Formula  Symmetry  Functional  Enthalpy of formation [eV/atom]
intermetallic TaWCo₃  Cc  r²SCAN  0.1